[MACE-MPA-0 (machine-learned potential)] HfSc2BaO6 (P4/mmm): volume per atom = 13 A^3/atom
[r2SCAN+rVV10] NbTaAl2Pb4O12 (I4/mmm) (remark: without LO-TO splitting): top zone-centre optical mode = 939 cm^-1